Simulation summary

Compound, Space group, System, Theory, Mean nearest-neighbor separation [angstrom], Height difference between the highest and lowest nuclei in the film [angstrom], Minimum interatomic distance [angstrom]
Al1 In1 N6 Sc4, Pmmn, "(0 1 0) facet, 9.4 Å film", GGA-PBE, 2.039, 7.900, 1.914
C1 N3 Ti4, C2/m, "(0 1 0) facet, 7.5 Å film", GGA-PBEsol, 2.022, 6.072, 1.965
Eu1 S1, Fm-3m, "(0 0 1) facet, 8.6 Å film", GGA-PBEsol, 2.823, 5.798, 2.787
monoclinic ZrO2, -, "(0 1 0) facet, 7.8 Å film", GGA-PBEsol, 2.010, 6.793, 1.911
2H-GaP, -, "(10-10) facet, 13.3 Å film", GGA-PBEsol, 2.321, 11.50, 2.248
ordered Hf0.5Ti0.5Si2, Amm2, "(0 1 0) facet, 3.6 Å film", GGA-PBE, 2.440, 4.671, 2.350
ordered Zr0.5Ti0.5Si, Pmn21, "(1 0 0) facet, 9.3 Å film", GGA-PBE, 2.513, 7.603, 2.393
K1 Li2 P1 S4, I-42m, "(1 0 0) facet, 6.5 Å film", GGA-PBE, 2.278, 5.734, 2.027